First-principles data

We ran PBEsol on CdTeO4 (Pmn2_1) (remark: doubtful) and found that its static dielectric constant is 11.5.
When Sc2GaAlN4 (I-4) (+1.5% [110] uniaxial strain) is calculated with PBEsol, the static dielectric constant is 11.8.
When RbRhS2 (R-3m) is calculated with PBEsol (remark: doubtful), the static dielectric constant is 12.6.
When CsRbLi2Te2 (P4mm) is calculated with PBEsol, the static dielectric constant is 8.7.
When CdZn5S5Se (P3m1) is calculated with PBEsol, the static dielectric constant is 9.3.
When Ti2N2S (Cmc2_1) (-2% [001] uniaxial strain) is calculated with r2SCAN, the static dielectric constant is 14.2.
When ZnSiPAs (Cc) is calculated with PBEsol (remark: doubtful), the static dielectric constant is 13.5.
We ran PBEsol on ordered In0.6Al0.4P (R3m) (remark: doubtful) and found that its static dielectric constant is 12.4.
When RbBeSb (P6_3/mmc) is calculated with PBEsol (remark: doubtful), the static dielectric constant is 10.9.
We ran PBEsol on Mg2GaAl3O8 (R3m) and found that its static dielectric constant is 8.9.
We ran r2SCAN on KNCO (R3m) and found that its static dielectric constant is 3.8.
We ran r2SCAN on KMgPO4 (P21/c) and found that its static dielectric constant is 6.1.
When Li4UO5 (I4/m) is calculated with PBEsol, the static dielectric constant is 16.1.
When LaGeNbO6 (P-31c) is calculated with PBEsol, the static dielectric constant is 29.8.
When H8NC3Cl (P2_1/c) (+1.2% [010] uniaxial strain) is calculated with r²SCAN+D3(BJ)-ATM, the static dielectric constant is 4.0.
When YCuSe2 (C2/m) is calculated with PBEsol (remark: doubtful), the static dielectric constant is 16.4.